Simulation summary

amorphous SiO2 with 4.1 F per nm², etch step (*O)SiF3 + Cl(g) → *O• + SiClF3(g) (Cl• breaking the last Si-O back bond, from the Si side; once the site has reacted with 2 HF), at a site where one Si atom starts bonded to F at 1.56, F at 1.57, F at 1.57, O at 1.60 Å, 1.45 nm² cell / transition-state theory on HSE06-D3(BJ)//r2SCAN+rVV10 with a CCSD(T) cluster correction (remark: this method missed its lab check on barriers; one patch of a glass that a learned potential made; one site of one small amorphous model; semilocal DFT tends to lower or remove radicals' barriers; the products lie above the transition state; the surface is metastable, as it has a lower form; without the halogen atom's spin-orbit coupling) / log10 of the rate of crossing the barrier in s⁻¹ (from the gas at 1 Torr, per free site, 25 °C): -25.3 / log10 of the rate of crossing the barrier in s⁻¹ (from the gas at 1 Torr, per free site, 250 °C): -12.7 / log10 of the rate of crossing the barrier in s⁻¹ (from the gas at 1 Torr, per free site, 600 °C): -6.0